Formula; Case; Theory; Remark; Result
tBuCOOH adsorbed on α-cristobalite SiO2(101) with 4.9 single silanols per nm²; molecularly adsorbed at 0.61 per nm²; r2SCAN+rVV10; this method missed its lab check; adsorption energy (negative if bound) -1.06 eV
CF3 on amorphous HfO2 with 6.7 OH/nm²; molecularly adsorbed at 0.84 per nm²; rev-vdW-DF2//r2SCAN+rVV10; "not checked against measurements; one small patch, and a learned potential made the glass"; adsorption energy (negative if bound) -0.42 eV
MoOI* on tetragonal MoSi2(110) (Mo/Si termination); -; RPBE//rev-vdW-DF2; the same calculation in rev-vdW-DF2 missed its lab check; "adsorption energy (negative if bound) -4.23 eV; formation energy (against Mo(s), HI(g), H2O(g) and H2(g)) -1.52 eV"
Rh(Me-amd)(CO)2 adsorbed on Rh(111) precovered with 23.5 B per nm²; 1.57 nm² cell, Me-amd: N,N'-dimethylacetamidinate; optB88-vdW//rev-vdW-DF2; "the same calculation in rev-vdW-DF2 missed its lab check on clean surfaces; the surface itself rearranges; an adsorbed state may be short-lived; the layer has a lower arrangement that the search missed; the search may have missed a lower arrangement of the layer"; adsorption energy (negative if bound) -2.68 eV
HfCp2Me2 adsorbed on β-Si3N4(0001) with 6.0 F and 6.0 NH per nm²; molecularly adsorbed at 0.67 per nm²; HSE06-D3//r2SCAN+rVV10; "not checked against measurements; at best metastable, as a reacted form is lower in r2SCAN+rVV10"; adsorption energy (negative if bound) -0.67 eV
CF3COOH adsorbed on bare anatase TiO2(101); coverage 0.86 per nm², intact; r2SCAN+rVV10; not checked against measurements; adsorption energy (negative if bound) -1.33 eV
(3-aminopropyl)triethoxysilane adsorbed on Si(100)-(2×1), with one OH and one H on each dimer, and every OH on the same side of the row; molecularly adsorbed at 0.42 per nm²; r2SCAN+rVV10; not checked against measurements; adsorption energy (negative if bound) -1.40 eV
EtNH2 adsorbed on Ru(0001), with a full layer of H in fcc hollows; coverage 0.99 per nm², intact; vdW-DF2; not checked against measurements; adsorption energy (negative if bound) -0.40 eV
MeCpH adsorbed on Si-terminated PtSi(011) (axes b < a < c); MeCpH: 1-methylcyclopentadiene; rev-vdW-DF2; this method missed its lab check; "adsorption energy (negative if bound) -2.18 eV; formation energy (against CH4(g) and H2(g)) 4.29 eV"
HF adsorbed on amorphous Al2O3 with 7.2 F per nm²; coverage 0.90 per nm², intact; ωB97M-V//r2SCAN+rVV10; "not checked against measurements; one small patch, and a learned potential made the glass; the surface is metastable, as it has a lower form; at best metastable, as a reacted form is lower in r2SCAN+rVV10; a bond of the surface opens"; adsorption energy (negative if bound) -0.90 eV
AlMe3 adsorbed on hydroxylated β-Ga2O3(010), with 5.8 terminal OH and 5.8 bridging OH per nm²; molecularly adsorbed at 0.73 per nm²; RPA@PBEsol//r2SCAN+rVV10; "not checked against measurements; counts from the monomer, though the vapour can be largely dimers; at best metastable, as a reacted form is lower in r2SCAN+rVV10"; adsorption energy (negative if bound) -1.26 eV
SiMe2(NMe2)2 adsorbed on 4H-SiC(0001), with one OH on each top Si atom; molecularly adsorbed at 1.02 per nm²; ωB97M-V//r2SCAN+rVV10; "not checked against measurements; an idealized termination"; adsorption energy (negative if bound) -0.66 eV
H2S on H-terminated Si0.5Ge0.5(100)-(2×1), with one H per dimer atom; molecularly adsorbed at 0.82 per nm²; rev-vdW-DF2//r2SCAN+rVV10; "not checked against measurements; one random arrangement of the alloy"; adsorption energy (negative if bound) -0.21 eV
TiCl4 adsorbed on hydroxylated monoclinic ZrO2(-111), with 4.5 bridging OH per nm²; coverage 0.75 per nm², intact; RPBE-D3//r2SCAN+rVV10; "not checked against measurements; a bond of the surface opens"; adsorption energy (negative if bound) -2.16 eV
AlCl3 on the bare (010) surface of orthorhombic NiSi (Pnma, b the shortest lattice parameter); molecularly adsorbed at 0.89 per nm²; r2SCAN+rVV10; "not checked against measurements; the thin slab distorts; counts from the monomer, though the vapour can be largely dimers; the surface is metastable, as it has a lower form"; adsorption energy (negative if bound) -2.25 eV
hexafluoroacetylacetone (enol) adsorbed on a free monolayer of MoS2; coverage 0.72 per nm², intact; ωB97M-V//r2SCAN+rVV10; not checked against measurements; adsorption energy (negative if bound) -0.66 eV
atomic fluorine adsorbed on copper (111); -; RPBE//rev-vdW-DF2; the same calculation in rev-vdW-DF2 missed its lab check; "adsorption energy (negative if bound) -3.51 eV; formation energy (against HF(g) and H2(g)) 0.18 eV"
trisilylamine adsorbed on bare Ge(100), with buckled dimers (p(2×2)); coverage 0.78 per nm², intact; rev-vdW-DF2//r2SCAN+rVV10; "the same calculation in r2SCAN+rVV10 missed its lab check; at best metastable, as a reacted form is lower in r2SCAN+rVV10"; adsorption energy (negative if bound) -0.61 eV
BMe3 adsorbed on bare Co(0001); molecularly adsorbed at 1.19 per nm²; r2SCAN+rVV10; this method missed its lab check; adsorption energy (negative if bound) -0.76 eV
Cl adatom on Mo(110) precovered with 7.1 Cl atoms per nm²; lateral cell area: 1.12 nm²; rev-vdW-DF2; "this method missed its lab check on clean surfaces; the layer rearranges into a higher form than its reference, and a lower one may exist"; "adsorption energy (negative if bound) -3.55 eV; change in adsorption energy from the clean surface (positive if weaker) 0.87 eV"